3C-SiC [F-43m], Ge on Si's site, neutral by r²SCAN + T-matrix and Boltzmann transport (remark: this method missed its lab check; may not be converged in the phonon mesh) => lattice contribution to the thermal conductivity at 300 K with 1 × 10¹⁷ defects per cm³ 504 W m⁻¹ K⁻¹, κ_lat(300 K) at a defect concentration of 1×10¹⁸ cm⁻³ 493 W m⁻¹ K⁻¹, κph (T = 300 K, n_def = 1 × 10¹⁹ cm⁻³) 424 W m⁻¹ K⁻¹, phononic thermal conductivity at 300 K with 1 × 10²⁰ defects per cubic centimeter 264 W m⁻¹ K⁻¹, phonon heat conductivity for 1 × 10²¹ defects per cubic centimeter at 300 K 120 W m⁻¹ K⁻¹